DFT results

| Crystal | Space group | Method | Remark | Result |
|---|---|---|---|---|
| rhombohedral NbTlO₃ | No. 160 | DFT (PBEsol) | - | hole effective mass (harmonic mean over directions) 0.481 m0; C11 197.0 GPa; C12 83.25 GPa; C13 57.06 GPa; C33 192.5 GPa |
| LiNbPtCd | F-43m | DFT (PBEsol) | - | hole effective mass (harmonic mean over directions) 0.257 m0; shear modulus (VRH average) 66.37 GPa; E_VRH 174.1 GPa; C11 201.2 GPa; C12 130.2 GPa |
| monoclinic SnLi₂GeSe₂S₂ | No. 8 | BEEF-vdW | doubtful | hole effective mass (harmonic mean over directions) 0.510 m0 |
| In2SeI4 | I4/mmm | r2SCAN meta-GGA | - | hole effective mass (harmonic mean over directions) 0.379 m0 |
| TaRhGe | F-43m | MS-PBEl | doubtful | hole effective mass (harmonic mean over directions) 0.889 m0 |
| monoclinic VNbSc₂O₇ | No. 8 | DFT (PBEsol) | doubtful | hole effective mass (harmonic mean over directions) 2.095 m0 |
| Ba4P2FBr | P2/m | mTASK | doubtful | hole effective mass (harmonic mean over directions) 3.151 m0 |
| SnPbSi2Se6 | P312 | r2SCAN+rVV10 | doubtful: the gap is so narrow that the bands may be inverted | hole effective mass (harmonic mean over directions) 1.124 m0 |